Simulation summary

Formula	Symmetry	Theory	V/N [Å3/atom]
TiSSe	R3m	PBE+D3(BJ)	19.5